First-principles data

cubic ordered Hf0.25Zr0.75C (Pm-3m, no. 221), +2.4% biaxial strain parallel to (110), zero out-of-plane strain by RPBE → electronic density of states near the Fermi level (within about 0.2 eV) 0.146 states/eV per atom